DFT results

Calculations on an S atom (bonded to 4 F, and to 2 Ru of the surface) of intact adsorbed SF4 on Ru(0001)-(2×2) with 0.25 ML of O in hcp sites (adsorbed at an areal density of 0.99/nm²) with r2SCAN+rVV10 (remark: at best metastable, as a reacted form is lower; a bond of the surface opens) yield a shortest bond length S-F of 1.61 Å, a longest bond length S-F of 1.84 Å, a bond length S-Ru (to the surface) of 2.35 Å and a height above the adsorbate-free surface's top heavy atom of 0.8 Å.
With r2SCAN, we obtain for mode I cleavage on (101) in TiAl (space group P4/mmm, No. 123) (Strukturbericht L10, cut through an interlayer gap of 1.42 Å, both terminating planes containing Ti and Al) (remark: r2SCAN probably overstates the clean faces' magnetism) a largest atomic magnetic moment (at a rigid opening of 0.45 Å) of 0.71 μB, a largest atomic magnetic moment (at a rigid opening of 0.6 Å) of 0.73 μB, a largest atomic magnetic moment (at a rigid opening of 0.69 Å) of 0.75 μB, a largest atomic magnetic moment (at a rigid opening of 0.8 Å) of 0.77 μB, a largest atomic magnetic moment (at a rigid opening of 1.05 Å) of 0.83 μB and a largest atomic magnetic moment (at a rigid opening of 1.4 Å) of 0.83 μB.
Calculations on the reaction Hf-O + CH3OH → Hf-OCH3 + H-O of one molecule with one Hf-O bond in HfSiO₄ glass (one typical reaction site, bond length 2.11 Å, first shell of the attacked Hf: 6 O, of the leaving O: 1 Si and 2 Hf at 92° and 135° to the bond) with rev-vdW-DF2 on r2SCAN+rVV10 geometries (remark: the same calculation in r2SCAN+rVV10 missed its lab check on reaction energies; a learned potential made the glass; other bonds change too; the search is unsure in glasses with a metal; the attacked bond doesn't fully break) yield a reaction energy (from the free gas and the empty glass, negative if favourable) of 1.44 eV.
With rev-vdW-DF2//r2SCAN+rVV10, we obtain for rearranged fluorinated m-HfO₂(1̄11) with surface F, after HF adsorption to a coverage of 3.1 nm⁻² (1.31 nm² surface cell) (remark: a rebuilt layer, which a real surface needn't reach) a shift of the vacuum level from the unmodified surface (against the potential deep in the slab) of -0.88 eV.
Calculations on a silicon vacancy (V_Si) in the vicinity of the Si(111)-Si₃N₄ interface (0.7 Å on the Si side of interface 1, site with 1 N and 3 Si bonded neighbours) with TASK (remark: one site in one model; a nearby site is lower; a lower state of another sort isn't counted; the defect moves or rebonds away from this site; includes a wider rearrangement of the stack; the same calculation in HSE06 missed its lab check) yield an effective correlation energy U (charge +1) of 0.02 eV and an effective correlation energy U (charge 0) of 0.55 eV.
With r2SCAN with half a core hole, we obtain for an O atom (neighbours Zn at 1.95 Å (which has 4 O), In at 2.12 Å (4 O), In at 2.15 Å (4 O), Zn at 2.26 Å (4 O); 2.56 Å from the defect) at an O vacancy (charge 0; the missing O was bonded to 1 In, 1 Ga and 2 Zn; nearest metals Ga at 1.6 Å, Zn at 1.7 Å, In at 2.1 Å, Zn at 2.6 Å and Ga at 3.3 Å) in amorphous phase of In-Ga-Zn-O with 1:1:4 cation stoichiometry (1 eV broadening, energies calibrated against the measured ZnO peak) (remark: such values missed their lab check; a learned potential made the glass) an onset of the O K-edge absorption (where the cross-section reaches 0.25 Mb) of 531.04 eV, a centroid of the O K-edge absorption (over 528 to 548 eV) of 538.27 eV, a peak energy of the O K-edge absorption (1st of 3 peaks) of 532.9 eV, a peak energy of the O K-edge absorption (2nd of 3 peaks) of 535.6 eV and a peak energy of the O K-edge absorption (3rd of 3 peaks) of 545.6 eV.
Calculations on diamond (Fd-3m) with Sb_C defects at a concentration of 5.5×10²¹ cm⁻³ (site fraction 3.12%) (non-SOC calculation, ordered array of neutral impurities, host at its undoped r2SCAN lattice constants) with LAK on r2SCAN geometries (remark: the same calculation in HSE06 missed its lab check; the Fermi level is uncertain) yield a Fermi level above the valence band edge of 4.676 eV.
With PBEsol on HSE06 geometries, we obtain for a complex of a Li substitutional on Ga and a Ti substitutional on Ga in beta-Ga₂O₃ (space group C2/m, No. 12) (charge +1, spin 1, on the Ga site with 4 O at a mean 1.84 Å and the Ga site with 6 O at a mean 2.00 Å, about C1 symmetry, nucleus: Ga with 4 O at 1.82 to 1.89 Å, 4.73 Å from the atom with the most spin) (remark: the isotropic part lacks core polarization) an isotropic ⁶⁹Ga hyperfine coupling a of -35.4 MHz and an axial ⁶⁹Ga hyperfine coupling b (A∥ = a + 2b) of 0.76 MHz.
Calculations on Cl on O's site next to Zn on Cu's site in Cu2O (space group Pn-3m) (in its lowest form at each charge) with HSE06 (remark: not checked against measurements) yield a change in formation energy at a hydrostatic volume change of -1.5% (charge 0) of 74 meV, a change in formation energy at a hydrostatic volume change of +1.5% (charge 0) of -90 meV, a change in formation energy at -2% biaxial strain in the (001) plane in the most favourable orientation (charge 0) of 33 meV, a change in formation energy at +2% biaxial strain in the (001) plane in the most favourable orientation (charge 0) of -51 meV, a change in formation energy at -1% strain under uniaxial stress along [110] in the most favourable orientation (charge 0) of -44 meV and a change in formation energy at +1% strain under uniaxial stress along [110] in the most favourable orientation (charge 0) of -59 meV.
Calculations on the band of the bend of NH bonded to two Si (mixed with the antisymmetric Si-N stretch of NH bonded to two Si; the higher in wavenumber of 2 such; 2 modes per cell) at the reacting site after the step N-H* + HfCl4 → N-HfCl3* + HCl on β-Si₃N₄(0001) (NH₂: 6.0 nm⁻², NH: 6.0 nm⁻²) (cell area 1.5 nm²) with r2SCAN+rVV10 (remark: such values missed their lab check in r2SCAN+rVV10; the product may have lower forms) yield a harmonic wavenumber (intensity-weighted mean) of 1164 cm-1 and a harmonic wavenumber with D in place of H of 1008 cm-1.
Calculations on a complex of a S substitutional on C and a Si-site vacancy in 4H-SiC (at the h site of C and the k site of Si, spin moment 1 μB in charge state -1 and 0 μB in charge state -2) with HISS (remark: such values missed their lab check) yield a relaxation energy (charge -1, from the geometry of charge -2) of 0.47 eV, a Huang Rhys factor (charge -1, from the geometry of charge -2) of 6.3, an effective phonon energy (charge -1, along the -1/-2 configuration coordinate) of 68 meV, a relaxation energy (charge -2, from the geometry of charge -1) of 0.47 eV, a Huang Rhys factor (charge -2, from the geometry of charge -1) of 6.2 and an effective phonon energy (charge -2, along the -1/-2 configuration coordinate) of 71 meV.
Calculations on Mo on Cd's site in zinc-blende CdTe (space group F-43m) (net spin 2 μB at charge +2 and 3 μB at charge +1) with r2SCAN (remark: such energies were too low in their lab check) yield a vertical emission energy if radiative (electron capture at charge +2) of 0.50 eV, a vertical photoionization energy (electron release from charge +1) of 1.11 eV, a vertical emission energy if radiative (hole capture at charge +1) of 0.06 eV and a vertical photoionization energy (hole release from charge +2) of 0.67 eV.
Calculations on the bimolecular gas-phase exchange TaH₂I₃ + SiH₄ → TaH₃I₂ + SiH₃I with PBE0-D3(BJ)//ωB97X-D3(BJ) (remark: not checked against measurements; the saddle lies below the separated products) yield an activation enthalpy at 298 K (from separated reactants, singlet path) of 64.4 kJ/mol.
With PBE0-D3(BJ)//ωB97X-D3(BJ), we obtain for the gas-phase ion-pair formation e⁻ + Si(NMe2)2 → Si(NMe2)⁻ + NMe2⁺ (rearranged) + e⁻ (remark: not checked against measurements; a ground state's spin is unsure) a thermochemical threshold energy at 0 K of 9.03 eV.
Calculations on CoCp2 adsorbed on hydroxylated bixbyite Y2O3(111), with 3.1 bridging OH per nm² (molecular adsorbate, areal density 0.52 nm⁻²) with HSE06-D3//r2SCAN+rVV10 (remark: not checked against measurements) yield an adsorption energy (negative if bound) of -1.13 eV.
With finite-field PBEsol, we obtain for those unreacted O-H bonds that were held in place (3 per cell) around the step O-H* + MoO2Cl2 → O-MoO2Cl* + HCl on hexagonal La₂O₃(0001) hydroxylated to 10.0 OH groups per nm² (cell area 1.2 nm²) (remark: not checked against measurements; one of several forms of this termination; the product may have lower forms; each bond is taken as a local mode) a summed infrared intensity of their stretches (after the step, field normal to the surface) of 28 km/mol.
Calculations on one Xe atom in TiSi₂O₆ glass (at rest in the deepest energy well of a single cell, centered 3.02 Å from the closest atom of the undisturbed matrix, with a closest contact of 3.22 Å between Xe and O) with r2SCAN+rVV10 (remark: a learned potential made the glass) yield a Bader charge of Xe of 0.05 e, a largest displacement of an atom of the glass of 0.20 Å and a strain energy of the glass of 0.06 eV.
Calculations on the reactant complex of the gas-phase abstraction MoO2(acac)2 + OH → MoO2(CH3C(O)CHC(CH2)O)(acac) + H2O (doublet; acac: acetylacetonate) with PBE0-D3(BJ)//ωB97X-D3(BJ) (remark: not checked against measurements) yield an enthalpy at 298 K relative to the separated reactants of -40.3 kJ/mol.
Calculations on the reaction SiH2Cl2(g) → SiH2Cl* + Cl* (dissociative adsorption; SiH2Cl goes to the P atom and Cl to the Ge atom) at the two atoms of one dimer (bare Ge and bare P) on otherwise hydrogen-covered germanium (001)-(2×1) surface (2.56 nm² surface cell) with rev-vdW-DF2//r2SCAN+rVV10 (remark: r2SCAN+rVV10 missed its lab check on barriers) yield an activation barrier (from the adsorbed state) of 0.42 eV, a transition-state energy (relative to the separated reactants) of 0.07 eV, a reverse barrier of 0.44 eV and an overall barrier (largest rise from any state to a later one) of 0.42 eV.
Calculations on the Si(NHSiH₃)(NH₂)₂-NHSiH₃ + NH₄⁺/HF₂⁻ reaction in water (Si–N cleavage, silicon nitride cluster model) (3 extra explicit H2O, [preassociated etchant] = 1 M, associative mechanism) with ωB97M-V/C-PCM//B3LYP-D4 (remark: this method missed its lab check; the change with temperature is unreliable; probably overstates the barrier, as another protonated group would leave first; ωB97M-V's Si-N barriers are far below those from measured etch rates) yield a log10 of the Eyring rate per bond in s⁻¹ (80 °C, 1 mol/L of preassociated etchant) of 5.6.
With PBEsol on HSE06 geometries, we obtain for Zn on Si's site next to interstitial Co in diamond cubic Si (space group Fd-3m) (charge 0, spin 1/2, about Cs symmetry, nucleus: Co with 1 Zn at 2.40 Å and 9 Si at 2.46 to 2.84 Å, part of the defect and with the most spin) (remark: not checked against measurements; the ground state is unsure; may be spin-contaminated) a quadrupole coupling eQVzz/h of ⁵⁹Co of 23.7 MHz.
With r2SCAN+rVV10, we obtain for (methylcyclopentadienyl)trimethylplatinum on pristine nickel (111) (molecular adsorbate, areal density 1.20 nm⁻²) (remark: partly dissociated, with a bond stretched by over 18%) a deformation energy of the surface of 0.24 eV, a deformation energy of the adsorbate of 4.52 eV, an interaction energy of the deformed adsorbate and surface of -6.69 eV and a nonlocal dispersion term of the adsorption energy of -1.17 eV.
Calculations on a Ga atom (bonded to 4 O; 3.13 Å from the defect) at an O vacancy with one H 3.6 Å away (charge -1; as H on metal; the missing O was bonded to 2 In and 1 Zn; the metals nearest to the vacant site are Zn at 1.4 Å, Ga at 1.5 Å, In at 2.4 Å, Zn at 2.9 Å and Zn at 3.5 Å) in a-InGaZnO₄ cooled at a rate of 3 × 10¹² K/s with r2SCAN (remark: such values missed their lab check; a learned potential made the glass; metals trap two of the electrons, and in HSE06 such forms are almost never as stable as charge +1) yield a quadrupole coupling C_Q of ⁷¹Ga of -12.6 MHz and a field-gradient asymmetry η of 0.53.
With PBEsol (partly with r2SCAN force constants) + T-matrix and Boltzmann transport, we obtain for the Ni interstitial in zinc-blende InP (q = +1, 1 unpaired spin, defect density 1e20 cm⁻³, without phonon-carrier scattering) (remark: the same calculation in r2SCAN missed its lab check on dopants that give free carriers; the defect's scattering is probably a little low; leaves out scattering by the defect's spin or reorientation; from a small supercell, whose images affect the defect strongly; sensitive to a small gap between the defect's levels) a lattice thermal conductivity at 300 K (with only the defect's force-constant change, as if it had no mass) of 22.7 W/(m K).